Simulation summary

We ran PET-MAD-S 1.6+D3(BJ) (machine-learned potential) on AuBiCl4 (Cmmm) and found that its lowest zone-centre optic mode frequency (negative when imaginary) is -106.5 cm⁻¹.

We ran GGA-PBE on CdZnO$_2$ (P3m1, No. 156) ((0001)-plane biaxial strain: +3%) and found that its out-of-plane strain normal to (0001) is -2.942 %.

We ran GGA-PBE on Ti$_5$Sn$_3$ (P6$_3$/mcm, No. 193) ((0001)-plane biaxial strain: -2.4%) and found that its lattice parameter a is 7.884 Å, its unit cell dimension c is 5.507 Å, its ρ is 6.672 g/cm3, its mean distance to the closest neighbouring atom is 2.719 Å, its d$_{min}$(Sn–first shell) is 2.708 Å and its d$_{max}$ from Sn to its first coordination shell is 3.229 Å. Experiment gives unstrained Ti5Sn3 (D8_8, Mn5Si3 type, P63/mcm) a = 8.049, c = 5.454 Å.

We ran LDA on Ba2ZrTiO6 (P4/mmm) (+4.5% uniaxial strain along [001]) (remark: doubtful) and found that its harmonic average of the effective mass of holes over crystal directions is 1.420 m_0.